Simulation summary

DFT-PBEsol predicts that a (010) slab of ordered TiSi0.5Ge0.5 (P-6m2) (t_film = 7.0 Å) has a surface energy of 1.71 J/m2. PBE+D3 gives a (110) slab of AuGa2 (Fm-3m) (t_film = 11.0 Å) (remark: doubtful: it includes the strain energy of another functional's geometry) a surface energy of 1.04 J/m2.